Q: What does r²SCAN give for an In atom (bonded to 4 O and 1 H; to 5 O without the defect; 2.14 Å from the defect) at an O vacancy holding one H (charge +1; as H on metal; the missing O was bonded to 3 In; nearest metals In at 1.9 Å, In at 2.1 Å, In at 2.1 Å, Zn at 3.2 Å and Zn at 3.4 Å) in amorphous InGaZnO4 with a low mass density of 4.75 g cm⁻³ (remark: not checked against measurements; a learned potential made the glass; without the cell's charged background, about 0.2 eV higher per unit of positive charge; with the core hole its sign may differ)?
A: The In 1s binding energy shift in the initial-state approximation, relative to the In mean in the pristine film is 0.28 eV and the In 1s binding energy shift in the initial-state approximation, relative to the same atom without the defect is 0.84 eV.